Computed values

## Pd₆Cd (No. 148)
HISS results
volume: 15.6 Å³ per atom

## La2Co3RuGe4 (P-4m2)
PBEsol+SOC results
density of states within about 0.2 eV of the Fermi level: 0.642 states/eV per atom
largest spin moment on one atom: 0.615 μB
largest orbital moment on one atom, in size: 0.036 μB

## BaMn₂F₆ (No. 162)
r2SCAN results
energy of formation: -3.33 eV per atom

## Ti₃Ru₄Pt₂Al₃ (No. 164)
PBEsol results
energy of formation: -0.89 eV per atom

## CsCuAs (No. 12), -1% biaxial strain parallel to (100)
r²SCAN+D3(BJ) results
volume: 30.0 Å³ per atom

## Mg₅Hf₃ (No. 139)
SOGGA11 results
density of states within about 0.2 eV of the Fermi level: 0.990 states/eV per atom

## Sn₂NbVO₈F₂ (No. 8)
PBEsol results
energy of formation: -2.23 eV per atom

## calcium selenite (CaSeO₃) (No. 14), +0.75% biaxial strain parallel to (010)
r2SCAN results
longest distance from O to its first shell of neighbours: 1.725 Å
strain normal to the (010) plane: -0.325 %

## GeGaF₅ (No. 15), cell parameters taken from SnGaF₅
PBEsol results
median energy of the optical transitions: 8.257 eV

## RbTiPO₅ (No. 33), P = 5 GPa
r2SCAN results
remark: doubtful
hole mass (harmonic mean over directions): 1.847 m_e

## Ti₂Fe₂Rh₂SiAl (No. 115), cell parameters taken from Ti₂Fe₂Rh₂GaAl
PBEsol results
elastic constant C13: 185.2 GPa
elastic constant C33: 255.1 GPa
elastic constant C44: 105.3 GPa
largest spin moment on one atom: 0.522 μB
Poisson's ratio (Hill average): 0.350
longitudinal speed of sound in a polycrystal: 6.298 km/s

## BaCaIr₃Rh (No. 166)
r2SCAN results
energy of formation: -0.29 eV per atom

## Ru₂Rh₂Cu₂AlGa (No. 99)
LDA results
density of states within about 0.2 eV of the Fermi level: 1.246 states/eV per atom

## Pd2CuSn (P4/mmm), at 2 GPa
PBEsol results
lowest optical phonon at the zone centre (negative if imaginary): 104.6 cm⁻¹

## YCoIn₅ (No. 123), under uniaxial strain of +2.4% in the [001] direction, other dimensions fixed
SCAN results
density of states within about 0.2 eV of the Fermi level: 0.346 states/eV per atom

## Pt₃SSe₅ (No. 157)
vdW-DF3-opt1 results
volume: 19.8 Å³ per atom

## HfZrTaNbSn₂ (No. 40)
PET-OMAD-S (machine-learned potential) results
transverse speed of sound in a polycrystal: 1.798 km/s
elastic Debye temperature: 220.6 K

## Ce₂ZnNiN (No. 123)
r2SCAN results
lowest optical phonon at the zone centre (negative if imaginary): -46.89 cm⁻¹

## AuAlSTe (No. 24)
PBEsol results
density: 6.454 g/cm³
mean distance to the nearest neighbour: 2.434 Å
lattice constant a: 5.854 Å
lattice constant b: 5.939 Å
lattice constant c: 11.36 Å
mean distance from the Au site to its 4 nearest neighbours: 2.612 Å

## MgCd3SSe3 (P3m1), -3% biaxial strain in the (0001) plane
HSE06 results
strain normal to the (0001) plane: 2.611 %

## Rb2TeO2F4 (I4/m)
SevenNet-0 (machine-learned potential) results
lowest optical phonon at the zone centre (negative if imaginary): 51.72 cm⁻¹

## Co3Cu (P-6m2)
PBEsol results
density of states within about 0.2 eV of the Fermi level: 0.986 states/eV per atom
mean Fermi velocity: 2.760 10⁵ m/s
spin polarisation near the Fermi level: -65.36 %
largest spin moment on one atom: 1.564 μB

## TlAlF₆ (No. 148)
SevenNet-0 (machine-learned potential) results
remark: without LO-TO splitting
top optical phonon: 601 cm⁻¹

## WCo2Zn (P4/mmm), -2.4% biaxial strain in the (001) plane
HSE06 results
calculated band gap: 0.00 eV